PBEsol+U gives a Cl-on-O substitution (next to 2 Al, 1 Fe and 1 Mg) in MgFeAlO4 (No. 74) (1 in 16) (remark: doubtful: the moment doesn't fit the electron count, so bands are partly filled on this k-mesh) a theoretical widest band gap in the vicinity of the Fermi level of 1.139 eV and a theoretical energy separation between the highest filled and lowest empty states of 0.000 eV.
r²SCAN gives Cd substituting for Ga (site 2 of 3) in Mg2NiGa8 (Cmmm) (1 in 24) a substitutional energy of 0.1 eV.